When OsSb$_3$ [#204] is calculated with linear response in PBEsol, with spin-orbit coupling, the electron-phonon coupling strength (SOC included) is 0.99.

We ran linear response in PBEsol, with spin-orbit coupling on ThTl$_3$ [#221] and found that its electron-phonon coupling strength (SOC included) is 0.56.